CuRhCoMo (space group I-4m2, #119) by RPA@r2SCAN → ΔH_mix relative to MoRh2Cu (I4/mmm) and MoCo2Cu (I4/mmm) 9.292 meV/atom